Simulation summary

Crystal	Space group	System	Functional	Remark	Result	measured
face-centered cubic Zn	-	-	r2SCAN meta-GGA	-	density 7.603 g/cm³; mean distance to the nearest neighbour 2.723 Å; lattice constant a 3.851 Å; mean distance from Zn to its 12 nearest neighbours 2.723 Å	Zn (hexagonal close-packed, P63/mmc): density 7.14 g/cm³
TiRh2Ge	I4/mmm	-	r2SCAN meta-GGA	-	density 9.623 g/cm³; mean distance to the nearest neighbour 2.673 Å; mean distance from Ge to its 12 nearest neighbours 2.715 Å	-
GaAl2BSb4	R3m	-	r2SCAN meta-GGA	-	density 4.867 g/cm³; mean distance to the nearest neighbour 2.523 Å; lattice constant a 4.201 Å; lattice constant c 41.62 Å; mean distance from the Sb site to its first shell of neighbours 2.577 Å	-
SrTaNO2	P4mm	-	HSE06 hybrid DFT	-	density 7.756 g/cm³; mean distance to the nearest neighbour 2.080 Å; lattice constant a 3.969 Å; lattice constant c 4.275 Å; mean distance from the Sr site to its 12 nearest neighbours 2.891 Å	-
WV2S6	R-3	-	rVV10	-	density 4.915 g/cm³; mean distance to the nearest neighbour 2.388 Å; lattice constant a 5.625 Å; lattice constant c 17.68 Å; mean distance from the W site to its 6 nearest neighbours 2.428 Å	-
LaAuGa	Imm2	-	r2SCAN meta-GGA	-	density 9.669 g/cm³; mean distance to the nearest neighbour 2.849 Å; lattice constant a 4.648 Å; lattice constant b 7.538 Å; lattice constant c 7.953 Å; mean distance from the Au site to its 3 nearest neighbours 2.700 Å	-
CsRbLiSb	P2_1/m	-	r2SCAN meta-GGA	-	density 3.478 g/cm³; mean distance to the nearest neighbour 3.242 Å; lattice constant a 6.823 Å; lattice constant b 6.571 Å; lattice constant c 7.646 Å; β of the conventional cell 104.8 °	-
Zr4AgCu	P4/mmm	-	r2SCAN meta-GGA	-	density 7.313 g/cm³; mean distance to the nearest neighbour 2.938 Å; lattice constant a 3.242 Å; lattice constant c 11.59 Å; mean distance from the Ag site to its 8 nearest neighbours 3.024 Å	-
Ag2CdSnS2Se2	Fmm2	-	r2SCAN meta-GGA	-	density 5.294 g/cm³; mean distance to the nearest neighbour 2.506 Å; lattice constant a 8.201 Å; lattice constant b 8.413 Å; lattice constant c 12.16 Å; mean distance from the Sn site to its 4 nearest neighbours 2.493 Å	-
Mo2H	C2/m	-	r2SCAN meta-GGA	-	density 9.536 g/cm³; mean distance to the nearest neighbour 2.016 Å; lattice constant a 4.604 Å; lattice constant b 3.091 Å; lattice constant c 4.781 Å; β of the conventional cell 99.08 °	-
Ca3MgSe4	P-43m	-	r2SCAN meta-GGA	-	density 2.902 g/cm³; mean distance to the nearest neighbour 2.694 Å; mean distance from Mg to its 4 nearest neighbours 2.608 Å; mean distance from Ca to its 4 nearest neighbours 2.836 Å	-
FrCsAgGaCl6	F-43m	-	r2SCAN meta-GGA	-	density 4.514 g/cm³; mean distance to the nearest neighbour 2.687 Å; lattice constant a 10.32 Å; mean distance from the Ga site to its 6 nearest neighbours 2.401 Å	-
CuAgHgSiSeTe3	P1	-	DFT (PBEsol)	-	density 6.519 g/cm³; mean distance to the nearest neighbour 2.503 Å; lattice constant a 6.115 Å; lattice constant b 6.146 Å; lattice constant c 7.228 Å; mean distance from the Cu site to its 4 nearest neighbours 2.499 Å	-
Li3Tl2Br5	C2/m	-	r2SCAN meta-GGA	-	density 4.949 g/cm³; mean distance to the nearest neighbour 2.704 Å; lattice constant a 14.63 Å; lattice constant b 4.218 Å; β of the conventional cell 117.4 °; mean distance from Li to its 5 nearest neighbours 2.751 Å	-
CaZnSbH	R-3m	-	DFT (PBEsol)	-	density 4.692 g/cm³; mean distance to the nearest neighbour 2.220 Å; lattice constant a 4.312 Å; lattice constant c 30.09 Å; mean distance from the Sb site to its 3 nearest neighbours 2.640 Å	-
Pb3Zn2Se5	R3m	-	r²SCAN+rVV10	-	density 7.028 g/cm³; mean distance to the nearest neighbour 2.626 Å; lattice constant a 4.145 Å; lattice constant c 54.66 Å; mean distance from the Se site to its first shell of neighbours 2.604 Å	-
Mg3Pt2Au	P4/mmm	-	r2SCAN meta-GGA	doubtful	density 11.33 g/cm³	-
In2GaAlAs3P	Cm	-	HSE06 hybrid DFT	-	density 4.857 g/cm³; mean distance to the nearest neighbour 2.461 Å; lattice constant a 13.69 Å; lattice constant b 4.127 Å; lattice constant c 7.153 Å; β of the conventional cell 99.82 °	-
CsRb2LiF4	Imm2	-	r2SCAN meta-GGA	-	density 3.971 g/cm³; mean distance to the nearest neighbour 2.307 Å; lattice constant a 3.889 Å; lattice constant b 6.396 Å; lattice constant c 13.00 Å; mean distance from the Li site to its 4 nearest neighbours 1.982 Å	-
CSi2	C2/m	-	r2SCAN meta-GGA	-	density 2.837 g/cm³; mean distance to the nearest neighbour 1.822 Å; lattice constant a 11.21 Å; lattice constant b 3.260 Å; lattice constant c 4.837 Å; β of the conventional cell 115.5 °	-
GePbSi3C4Sn	P1	-	r2SCAN meta-GGA	-	density 6.056 g/cm³; mean distance to the nearest neighbour 2.017 Å; lattice constant a 4.926 Å; lattice constant b 5.911 Å; lattice constant c 5.944 Å; mean distance from Si to its 3 nearest neighbours 1.925 Å	-
YNiSb	F-43m	-2.4% equibiaxial strain in (001)	DFT (PBEsol)	-	density 7.527 g/cm³; mean distance to the nearest neighbour 2.683 Å; shortest distance from Y to its first shell of neighbours 2.683 Å; longest distance from Y to its first shell of neighbours 2.683 Å; strain normal to the (001) plane 1.201 %	-
Zn3SeTe2	P-4m2	-	r2SCAN meta-GGA	-	density 5.527 g/cm³; mean distance to the nearest neighbour 2.564 Å; lattice constant a 4.227 Å; lattice constant c 17.83 Å; mean distance from the Zn site to its 4 nearest neighbours 2.585 Å	-
Ti2V3Ni	R-3m	-	r2SCAN meta-GGA	-	density 6.040 g/cm³; mean distance to the nearest neighbour 2.579 Å; lattice constant a 4.857 Å; lattice constant c 12.40 Å; mean distance from the Ti site to its 16 nearest neighbours 2.921 Å	-
HgZnSi2P4	I-4	-	r2SCAN meta-GGA	-	density 4.629 g/cm³; mean distance to the nearest neighbour 2.304 Å; lattice constant a 5.508 Å; lattice constant c 10.55 Å; mean distance from the Hg site to its 4 nearest neighbours 2.522 Å	-
Ba6SeSTe4	C2/m	-	r2SCAN meta-GGA	-	density 4.904 g/cm³; mean distance to the nearest neighbour 3.405 Å; lattice constant a 25.35 Å; lattice constant b 4.861 Å; lattice constant c 8.420 Å; β of the conventional cell 109.4 °	-
KInO2	P6_3/mmc	-	r2SCAN meta-GGA	doubtful: two programs disagree under PBEsol	density 5.307 g/cm³	-
SeO3	P6_322	-	r2SCAN meta-GGA	-	density 5.747 g/cm³; mean distance to the nearest neighbour 1.833 Å; lattice constant a 4.509 Å; lattice constant c 4.167 Å; mean distance from the Se site to its 6 nearest neighbours 1.833 Å	SeO3 (tetragonal, P-421c): density 3.44 g/cm³ (298 K)
InGaAl4P2Sb4	Cm	-	HSE06 hybrid DFT	-	density 4.330 g/cm³; mean distance to the nearest neighbour 2.487 Å; lattice constant a 7.342 Å; lattice constant b 12.68 Å; lattice constant c 7.342 Å; β of the conventional cell 109.2 °	-
Pd8SnGe	C2/m	-	r2SCAN meta-GGA	-	density 10.40 g/cm³; mean distance to the nearest neighbour 2.513 Å; lattice constant a 8.218 Å; lattice constant b 7.962 Å; lattice constant c 5.481 Å; β of the conventional cell 111.8 °	-
Na2PtF6	Fm-3m	-	HSE06 hybrid DFT	-	density 4.660 g/cm³; mean distance to the nearest neighbour 2.128 Å; lattice constant a 7.969 Å; mean distance from the Na site to its 12 nearest neighbours 2.818 Å	-
Ti2V3Cu	R-3m	-	r2SCAN meta-GGA	-	density 6.028 g/cm³; mean distance to the nearest neighbour 2.579 Å; lattice constant a 4.843 Å; lattice constant c 12.70 Å; mean distance from the Cu site to its 6 nearest neighbours 2.536 Å	-